Calculated properties

r²SCAN molecular dynamics run on Si(100)-(2×1) with 0.5 ML NH2 and 0.5 ML H, one of each on every dimer, NH2 on the same side of every dimer in the row, recoil ejection of Si from the surface, kick along the outward normal to the Si atom, which has 4 Si-Si bonds to the surface and lies 3.49 Å below the highest atom, 1.18 nm² cell at 0 K, one trajectory after a recoil of 13.48 eV finished: normal kinetic energy of the Si atom at 56.91 fs = 2.90 eV, normal kinetic energy of the Si atom at 67.41 fs = 2.44 eV, normal kinetic energy of the Si atom at 80.35 fs = 1.99 eV, normal kinetic energy of the Si atom at 95.35 fs = 1.64 eV, normal kinetic energy of the Si atom at 109.57 fs = 1.45 eV